Simulation summary

a-SiCN:H (39 at.% H, Si36N22C28H54), reaction Si-CH3 + HF → Si-F + CH4 of one molecule with one Si-CH3 bond, transition-state structure for one Si–C bond (initially 1.86 Å) chosen for its low-lying TS, where the attacked Si has 2 N and 2 C neighbors and the leaving C has 3 H and 1 Si, at 110°, 111° and 112° to the bond by r2SCAN+rVV10 (remark: the glass is a bond-switching model) → imaginary vibrational frequency with the remaining glass atoms frozen 529 cm⁻¹, separation between the Si under attack and the departing C 2.14 Å, distance between the attacked Si and the F of the molecule 2.12 Å, interatomic distance between the reacting molecule's F and the migrating H 1.31 Å, distance between the leaving-group carbon and the transferring hydrogen 1.25 Å